formula; symmetry; case; functional; mean atomic volume [A^3/atom]
Al2Se2Te; No. 109; under 8 GPa; PET-OMat-S (machine-learned potential); 23.7
Sc3Hf2ZrIr6; C2/m; -; DFT-HSE06; 17.0
Ba3OSe2; P-3m1; -; DFT-HSE06; 30.5
CdHgZn3S5; No. 160; -; DFT-HSE06; 22.2
InGaAlBP4; No. 82; -; PET-OMAD-S (machine-learned potential); 18.8
ZrTa2Ti3; P4/mmm; -; DFT-HSE06; 18.7
Ta2CoAl3; R-3m; at 2.5 GPa; MACE-MPA-0 (machine-learned potential); 14.6
La3Au3SbAs2H3; No. 146; -; PET-OMAD-S (machine-learned potential); 19.0